DFT results

Crystal  Space group  System  Theory  Remark  Formation energy [eV]
orthorhombic Ga3BNP3  Amm2  neutral Ga(B) defect, relative to the pure elements, supercell of 48 atoms  PET-MAD-S 1.6 (machine-learned potential)  -  -0.05
TaMnRuGa  F-43m  neutral Ru-on-Ta antisite, 32-atom cell, from the pure elements  DFT-PBEsol  -  1.75
tetragonal HfSiS  P4/nmm  neutral V(Hf) defect, relative to the pure elements, supercell of 24 atoms  MS2  doubtful: it includes the strain energy of another functional's geometry  4.10
trigonal francium copper sulfide FrCu3S2  P-3m1  neutral Li(i) defect, relative to the pure elements, supercell of 36 atoms  DFT-HSE06  doubtful: it includes the strain energy of another functional's geometry  0.81
MgScPd6  P4/mmm  neutral Mg-on-Sc antisite, 32-atom cell, from the pure elements  SevenNet-0 (machine-learned potential)  -  1.57
tetragonal strontium palladium rhodium germanide SrPdRhGe2  I-4m2  neutral V(Sr) defect, relative to the pure elements, supercell of 25 atoms  r2SCAN+rVV10  -  3.56
trigonal NbTi2Si2C5  P3m1  neutral C(Si) defect (site 1 of 2), relative to the pure elements, supercell of 30 atoms  DFT-r2SCAN  -  4.53
Nb5MoC3N3  P3m1  neutral N vacancy (site 3 of 3), 48-atom cell, from the pure elements  DFT-HSE06  doubtful: it includes the strain energy of another functional's geometry  2.31